Computed values

According to HSE06 hybrid DFT, the Ga_Hf-N_O complex in ordered Hf0.5Zr0.5O2 (space group Pc, no. 7) (polar orthorhombic phase, Hf and Zr in alternate (001) planes, charge -1, spin 1/2, on the O site with 2 Hf and 1 Zr at a mean 2.11 Å, about C1 symmetry, nucleus: O with 1 Hf at 2.00 Å, 1 Ga at 2.10 Å and 1 Zr at 2.11 Å, 2.7 Å from the atom with the most spin) (remark: this charge is never the stable one; the sign means little, as η is near 1) has a C_Q(¹⁷O) of -1.86 MHz and a nuclear quadrupole coupling asymmetry η of 0.96.

At the r2SCAN on HSE06 geometries level, the O_i-O_i complex in polar orthorhombic HfO2 (space group Pca21, no. 29) (charge -1, spin 1/2, about C1 symmetry, nucleus: O with 3 Hf at 2.04 to 2.17 Å, 2.51 Å from the atom with the most spin) (remark: this charge is never the stable one; the electron may be partly the host's own) shows a C_Q(¹⁷O) of 1.65 MHz and a net spin within the atom's Voronoi cell of 0.038 electrons.